First-principles data

* BiHgBaRb [F-43m, No. 216]: r²SCAN formation energy -0.73 eV per atom
* ordered NaSi0.75Ge0.25 [Pmm2, No. 25]: PET-OMAD-S (machine-learned potential) formation energy 0.00 eV per atom
* ordered Ba0.5Ca1.5Ni3Cu [R3m, No. 160]: r²SCAN+rVV10 formation energy -0.02 eV per atom
* Ag3Au2 [I4/mmm, No. 139]: SCAN (remark: doubtful: it includes the strain energy of another functional's geometry) formation energy -0.07 eV per atom
* NiSc3 [Cmcm, No. 63]: GGA-PBEsol formation energy -0.25 eV per atom
* Ni12PtFe3 [P4/mmm, No. 123]: HSE06 formation energy -0.22 eV per atom
* C2N4O4Te3 [C2/c, No. 15]: r²SCAN+D3(BJ) formation energy 0.40 eV per atom
* In4Sb3Se [Cmmm]: AM05 (remark: doubtful: it includes the strain energy of another functional's geometry) formation energy -0.11 eV per atom
* FeZnLiO3 [C2, No. 5]: LDA (remark: doubtful: it includes the strain energy of another functional's geometry) formation energy -1.80 eV per atom
* Ni9Fe2As [P4/mmm, No. 123]: LDA (remark: doubtful: it includes the strain energy of another functional's geometry) formation energy -0.11 eV per atom
* AuPt4Hf5 [P4/mmm, No. 123]: r²SCAN formation energy -0.90 eV per atom
* K4Na2AsBi [P-6m2, No. 187]: r²SCAN formation energy -0.51 eV per atom